YCrBr6 [C2]; r2SCAN+U+rVV10; mean spins with what they induce (Cr) 3 μB
TiMn2GaC2 [P63/mmc]; DFT-r2SCAN; volume 11.0 Å³ per atom
Sr2Pd3P3 [Immm]; DFT-r2SCAN; unscreened plasma energy of free electrons 3.14 eV; least unscreened plasma energy over polarisations 2.01 eV; lowest plasmon 14.52 eV; sunlight absorbed by an opaque piece 55 %; daylight through a 10 nm film 44 %; width of hyperbolic range 0.00 eV
Ag2TeO4 [C2/m]; DFT-r2SCAN; elastic constant (C46) -10.7 GPa
Y2Cu2O2TeSe [P4mm]; r2SCAN shifted to the HSE06 gap; refractive index at 589 nm (across c) 3.03; refractive index at 589 nm (along c) 2.87
Gd3Ni6Al2 [Im-3m]; DFT-r2SCAN; mean Bader charge (Gd) 1.23 e; mean Bader charge (Ni) -1.00 e; mean Bader charge (Al) 1.16 e
CaAgO2 [C2/m]; DFT-r2SCAN; sunlight absorbed by an opaque piece 60 %; daylight through a 10 nm film 58 %; width of hyperbolic range 0.80 eV; mean interband ε2 from 800 to 2500 nm 20
FrAu2As [Cmcm]; r2SCAN+rVV10 shifted to the HSE06 gap; refractive index at long wavelengths 2.80; electronic permittivity 7.86; refractive index at 589 nm 3.22; birefringence at long wavelengths 0.765; birefringence at 589 nm 1.301; onset of direct absorption at 1 per μm 1.58 eV